Compound	System	Theory	Remark	Stable charge state at the VBM of amorphous HfO2 [e]	q at EF = E_CBM of amorphous HfO2 [e]
O vacancy with 2 of its neighboring O swapped for 2 N, near the a-HfO2/a-SiO2 interface	1.2 Å into the amorphous HfO2 from interface 1	TASK	one site in one model; shallow levels aren't counted; involves a charge at which two N have bonded as N2 or its anion; the defect moves or rebonds away from this site; a nearby site is lower; a lower state of another sort isn't counted	6	-2